At the DFT (r2SCAN) level, CuFeCr4Se4S4 (space group F-43m) shows an average Bader charge of Cu of 0.61 e, an average Bader charge of Fe of 1.06 e, an average Bader charge of Cr of 1.34 e, an average Bader charge of Se of -0.83 e and an average Bader charge of S of -0.92 e.

According to r2SCAN+U+rVV10, monoclinic VK2I4Br2 (space group C2/m) has an average Bader charge of K of 0.86 e, an average Bader charge of V of 1.59 e, an average Bader charge of I of -0.56 e and an average Bader charge of Br of -0.53 e.

According to DFT (r2SCAN), orthorhombic VNi3Te2S2 (space group Cmm2) has an average Bader charge of Ni of 0.26 e, an average Bader charge of V of 1.26 e, an average Bader charge of Te of -0.24 e and an average Bader charge of S of -0.78 e.

At the DFT (r2SCAN) level, orthorhombic AuZrSc (space group Cmcm) shows an average Bader charge of Sc of 1.55 e, an average Bader charge of Zr of 0.38 e and an average Bader charge of Au of -1.93 e.

According to DFT (r2SCAN), Sc4HfN5 (space group Immm) has an average Bader charge of Sc of 1.83 e, an average Bader charge of Hf of 2.26 e and an average Bader charge of N of -1.92 e.

At the r2SCAN+rVV10 level, monoclinic SnAcLiSe3 (space group P2_1/m) shows an average Bader charge of Li of 0.87 e, an average Bader charge of Ac of 1.99 e, an average Bader charge of Sn of 0.96 e and an average Bader charge of Se of -1.27 e.

According to DFT (r2SCAN), hexagonal Ga3Ni2Gd (space group P6/mmm) has an average Bader charge of Gd of 1.53 e, an average Bader charge of Ni of -0.51 e and an average Bader charge of Ga of -0.17 e.

At the DFT (r2SCAN) level, cubic ZnRu2Ta (space group Fm-3m) shows an average Bader charge of Ta of 1.36 e, an average Bader charge of Ru of -0.82 e and an average Bader charge of Zn of 0.27 e.

At the r2SCAN+rVV10 level, orthorhombic NaHI2 (space group Pnma) shows an average Bader charge of Na of 0.86 e, an average Bader charge of H of 0.12 e and an average Bader charge of I of -0.49 e.

At the r2SCAN+U level, monoclinic MnSrO3 (space group C2/c) shows an average Bader charge of Sr of 1.67 e, an average Bader charge of Mn of 1.90 e and an average Bader charge of O of -1.19 e.

At the r2SCAN+rVV10 level, triclinic C17H18N2O (space group P-1) shows an average Bader charge of C of 0.17 e, an average Bader charge of H of 0.05 e, an average Bader charge of O of -1.19 e and an average Bader charge of N of -1.29 e.

According to DFT (r2SCAN), tetragonal Ag4Zr (space group I4/m) has an average Bader charge of Zr of 1.59 e and an average Bader charge of Ag of -0.40 e.

According to r2SCAN+rVV10, monoclinic Rh2KSe4 (space group P2/m) has an average Bader charge of K of 0.81 e, an average Bader charge of Rh of 0.35 e and an average Bader charge of Se of -0.38 e.

At the DFT (r2SCAN) level, hexagonal Mn2Tm (space group P6_3/mmc) shows an average Bader charge of Tm of 1.29 e and an average Bader charge of Mn of -0.64 e.

At the r2SCAN+rVV10 level, orthorhombic AlHg2SbCl4 (space group Pbcn) shows an average Bader charge of Hg of 0.21 e, an average Bader charge of Al of 2.46 e, an average Bader charge of Sb of 0.38 e and an average Bader charge of Cl of -0.82 e.

At the r2SCAN+U level, orthorhombic CrZnFrF6 (space group Imma) shows an average Bader charge of Fr of 0.96 e, an average Bader charge of Zn of 1.54 e, an average Bader charge of Cr of 2.07 e and an average Bader charge of F of -0.76 e.

At the r2SCAN+U level, orthorhombic Mn2ZnO4 (space group Fddd) shows an average Bader charge of Zn of 1.35 e, an average Bader charge of Mn of 1.81 e and an average Bader charge of O of -1.24 e.

According to r2SCAN+rVV10, InSiTe3 (space group C2/m) has an average Bader charge of In of 0.90 e, an average Bader charge of Si of 0.72 e and an average Bader charge of Te of -0.54 e.

According to r2SCAN+U, rhombohedral RhCu3Rb2F12 (space group R-3m) has an average Bader charge of Rb of 0.94 e, an average Bader charge of Cu of 1.46 e, an average Bader charge of Rh of 2.00 e and an average Bader charge of F of -0.69 e.

According to DFT (r2SCAN), cubic Pd20Y3Ge6 (space group Fm-3m) has an average Bader charge of Y of 1.84 e, an average Bader charge of Pd of -0.41 e and an average Bader charge of Ge of 0.43 e.

At the DFT (r2SCAN) level, cubic Sn2Ni21P6 (space group Fm-3m) shows an average Bader charge of Ni of 0.06 e, an average Bader charge of Sn of 0.60 e and an average Bader charge of P of -0.40 e.

According to r2SCAN+rVV10, monoclinic Bi6AgBa3Se13 (space group P2_1/m) has an average Bader charge of Ag of 0.46 e, an average Bader charge of Ba of 1.46 e, an average Bader charge of Bi of 1.13 e and an average Bader charge of Se of -0.89 e.

At the DFT (r2SCAN) level, rhombohedral InMg2BiO6 (space group R3) shows an average Bader charge of Bi of 2.56 e, an average Bader charge of Mg of 1.76 e, an average Bader charge of In of 1.97 e and an average Bader charge of O of -1.34 e.

At the r2SCAN+rVV10 level, hexagonal MoTeS (space group P6_3mc) shows an average Bader charge of Mo of 1.00 e, an average Bader charge of Te of -0.23 e and an average Bader charge of S of -0.76 e.

At the DFT (r2SCAN) level, Ru5CuGa6 (space group Immm) shows an average Bader charge of Ru of -0.63 e, an average Bader charge of Cu of -0.01 e and an average Bader charge of Ga of 0.53 e.

According to DFT (r2SCAN), HoOs2Si2 (space group I4/mmm) has an average Bader charge of Ho of 1.73 e, an average Bader charge of Os of -1.56 e and an average Bader charge of Si of 0.70 e.

At the DFT (r2SCAN) level, tetragonal K2LiN3H6 (space group P4_2/m) shows an average Bader charge of K of 0.82 e, an average Bader charge of Li of 0.89 e, an average Bader charge of N of -1.38 e and an average Bader charge of H of 0.27 e.

According to r2SCAN+rVV10, orthorhombic MgTl2NaBr5 (space group Cmc2_1) has an average Bader charge of Na of 0.86 e, an average Bader charge of Tl of 0.69 e, an average Bader charge of Mg of 1.72 e and an average Bader charge of Br of -0.79 e.

At the DFT (r2SCAN) level, tetragonal KSi (space group I4_1/acd) shows an average Bader charge of K of 0.75 e and an average Bader charge of Si of -0.75 e.

At the DFT (r2SCAN) level, orthorhombic Mo2SmTlO8 (space group Pbcn) shows an average Bader charge of Tl of 0.88 e, an average Bader charge of Sm of 2.31 e, an average Bader charge of Mo of 2.74 e and an average Bader charge of O of -1.08 e.

At the r2SCAN+rVV10 level, triclinic C11H8Br2 (space group P-1) shows an average Bader charge of C of -0.02 e, an average Bader charge of H of 0.07 e and an average Bader charge of Br of -0.14 e.

According to DFT (r2SCAN), tetragonal Cr4W3 (space group I4/mmm) has an average Bader charge of W of -0.32 e and an average Bader charge of Cr of 0.24 e.